DFT results

| Formula | Space group | Method | Result | expt. |
|---|---|---|---|---|
| HgS$_{3}$ | C2 | r2SCAN+rVV10 | density 5.22 g/cm³; cohesive energy 2.55 eV/atom | - |
| As$_{2}$Se$_{2}$S | P2$_{1}$/m | r2SCAN+rVV10 | density 4.66 g/cm³; cohesive energy 3.03 eV/atom | - |
| K$_{2}$MgNiCu$_{3}$F$_{2}$ | P4/nmm | r2SCAN | density 4.57 g/cm³; cohesive energy 3.63 eV/atom; states at Fermi level 0.262 per eV per atom | - |
| clinopyroxene ZnSiO$_{3}$ | - | r2SCAN | density 4.24 g/cm³; energy above competing phases 28 meV/atom; cohesive energy 5.40 eV/atom | ZnSiO3 (ilmenite, R-3): density = 5.253 g/cm³ (X-ray density, powder X-ray diffraction) |
| PdAg$_{2}$Se | Cmcm | r2SCAN | density 8.99 g/cm³; energy above competing phases 37 meV/atom; cohesive energy 3.25 eV/atom; states at Fermi level 0.12 per eV per atom | - |
| CrSCl | Pmmn | r2SCAN+rVV10 | density 3.32 g/cm³; energy above competing phases 0 meV/atom; cohesive energy 4.01 eV/atom | - |
| cochromite (CoCr$_{2}$O$_{4}$) | - | r2SCAN | density 5.24 g/cm³; energy above competing phases -42 meV/atom; cohesive energy 5.42 eV/atom | density = 5.14 g/cm³ (298 K) |
| As$_{2}$Te$_{2}$S | R$\bar{3}$m | r2SCAN+rVV10 | density 5.66 g/cm³; energy above competing phases 31 meV/atom; cohesive energy 2.88 eV/atom | - |
| Bi6O8S | R-3 | r2SCAN | density 8.37 g/cm³; energy above competing phases 26 meV/atom; cohesive energy 3.80 eV/atom | - |
| Nd$_{2}$NiSn | Cmcm | PBEsol | density 8.10 g/cm³; energy above competing phases 78 meV/atom; states at Fermi level 0.91 per eV per atom | - |
| Mn$_{3}$Si | I$\bar{4}$ | r2SCAN | density 5.83 g/cm³; cohesive energy 3.79 eV/atom; states at Fermi level 0.435 per eV per atom | Mn3Si (Fm-3m): density = 6.72 g/cm³ |
| InSnNb$_{2}$S$_{4}$ | Pmm2 | r2SCAN+rVV10 | density 5.51 g/cm³; energy above competing phases -1 meV/atom; cohesive energy 5.03 eV/atom; states at Fermi level 0.41 per eV per atom | - |
| MgAu2SiTe4 | I-42m | r2SCAN+rVV10 | density 6.59 g/cm³; energy above competing phases 100 meV/atom; cohesive energy 3.23 eV/atom | - |
| CoZnGe | P4/nmm | r2SCAN | density 7.96 g/cm³; energy above competing phases 37 meV/atom; cohesive energy 3.40 eV/atom; states at Fermi level 0.43 per eV per atom | - |
| KNaSr2Ru6As6 | P4mm | r2SCAN+rVV10 | density 6.63 g/cm³; cohesive energy 4.67 eV/atom; states at Fermi level 0.308 per eV per atom | - |
| Sr$_{2}$PbO$_{4}$ | Pbam | r2SCAN | density 6.75 g/cm³; cohesive energy 4.81 eV/atom | - |
| TiMoTe$_{4}$ | C2/m | r2SCAN+D4 | density 6.66 g/cm³; energy above competing phases 52 meV/atom; states at Fermi level 0.30 per eV per atom | - |
| Ga$_{2}$GeO$_{5}$ | P2/m | r2SCAN | density 4.91 g/cm³; energy above competing phases 40 meV/atom; cohesive energy 4.92 eV/atom | Ga2GeO5 (Pnnm): density = 4.98 g/cm³ |
| Pt6Si2P | I4/mmm | r2SCAN | density 14.96 g/cm³; energy above competing phases 65 meV/atom; cohesive energy 5.80 eV/atom; states at Fermi level 0.27 per eV per atom | - |
| FeVO$_{4}$ | P$\bar{1}$ | r2SCAN+U | density 3.09 g/cm³; energy above competing phases 20 meV/atom | FeVO4 (phase not stated): density = 3.65 g/cm³ (crystalline phase) |
| LiMgAu | F$\bar{4}$3m | r2SCAN | density 6.16 g/cm³; energy above competing phases 133 meV/atom; cohesive energy 2.62 eV/atom; states at Fermi level 0.31 per eV per atom | - |
| rock-salt YTe | - | r2SCAN | density 6.14 g/cm³; energy above competing phases 36 meV/atom; cohesive energy 4.72 eV/atom; states at Fermi level 0.57 per eV per atom | - |
| BaZrSeS$_{2}$ | Pnma | r2SCAN+rVV10 | density 4.77 g/cm³; energy above competing phases 16 meV/atom; cohesive energy 5.48 eV/atom | - |
| smithite (AgAsS$_{2}$) | - | r2SCAN+rVV10 | density 4.50 g/cm³; energy above competing phases 56 meV/atom; cohesive energy 3.22 eV/atom | density = 4.88 g/cm³ (smithite) |
| Mn$_{3}$Ge$_{2}$O(PO$_{4}$)$_{6}$ | R$\bar{3}$ | r2SCAN+U | density 3.20 g/cm³; energy above competing phases 20 meV/atom | - |
| CsMgScSe$_{3}$ | Cmcm | r2SCAN+rVV10 | density 4.22 g/cm³; energy above competing phases 27 meV/atom; cohesive energy 4.20 eV/atom | - |
| PdAuBi | P6$_{3}$/mmc | r2SCAN+rVV10 | density 14.32 g/cm³; energy above competing phases 140 meV/atom; cohesive energy 3.67 eV/atom; states at Fermi level 0.35 per eV per atom | - |
| BaSi2B2O8 | Pnma | r2SCAN | density 3.75 g/cm³; energy above competing phases -14 meV/atom; cohesive energy 6.57 eV/atom | - |
| AgCdInSe$_{3}$ | Cm | r2SCAN+rVV10 | density 5.67 g/cm³; energy above competing phases 14 meV/atom; cohesive energy 3.10 eV/atom | - |
| calciotantite (CaTa$_{4}$O$_{11}$) | - | r2SCAN | density 7.58 g/cm³; cohesive energy 7.29 eV/atom | density = 7.58 g/cm³ (directly measured density) |
| Mn$_{11}$Sb$_{2}$O$_{14}$ | R$\bar{3}$m | r2SCAN+U | density 4.94 g/cm³; energy above competing phases 103 meV/atom | - |
| Ta$_{2}$AlC | R$\bar{3}$m | r2SCAN | density 11.49 g/cm³; energy above competing phases 28 meV/atom; cohesive energy 7.35 eV/atom; states at Fermi level 0.27 per eV per atom | Ta2AlC (P63/mmc): density = 11.46 g/cm³ |